First-principles data

Q: What does r2SCAN meta-GGA give for GeO8Zr3 (I-42m)?
A: The hole mass in the heaviest direction is 2.77 mₑ, the holes' distance to the next band at their edge is 0.00 eV, the holes' least distance to the next band, among the states near their edge is 0.00 eV and the distance from the holes' edge to the other spin's is 0.00 eV.

Q: What does a calculation of effective masses (r2SCAN on HSE06's structure, without spin-orbit coupling) give for Ca3F2Nb4O12 (R-3m) (remark: or more)?
A: The hole mass in the heaviest direction is 50 mₑ.